DFT results

formula	system	method	remark	dopant E_seg vs. mid-film position (favorable if negative) [eV per N]
free-standing (101) slab of tetragonal (P42/nmc) HfO2 with 6 cation layers	indexed on a 3.6 × 3.6 × 5.2 Å cell, with 2 H2O taken up on each face, doped with 2 N for O and 1 O vacancy per 45 Å² cell, dopants in the outermost cation layer at the face with the lower vacuum level before doping	one-shot HSE06 on r2SCAN+rVV10 orbitals and geometries	the same calculation in r2SCAN+rVV10 missed its lab check; the doped film is only metastable	-1.006
M-phase (P21/c) ZrO2 (-111) film with 6 layers of metal ions and vacuum on both sides	bare, doped with 1 N for O and 1 F for O per 44 Å² cell, dopants in the second cation layer	r2SCAN on r2SCAN+rVV10 geometries	the same calculation in r2SCAN+rVV10 missed its lab check	-0.100
M-phase (P21/c) Hf0.5Zr0.5O2 (-111) film with 6 layers of metal ions and vacuum on both sides	Hf and Zr in alternate planes, with 2 H2O taken up on each face, doped with 2 N for O and 1 O vacancy per 44 Å² cell, dopants in the second cation layer at the face with the higher vacuum level before doping	one-shot HSE06 on r2SCAN+rVV10 orbitals and geometries	the same calculation in r2SCAN+rVV10 missed its lab check	-0.026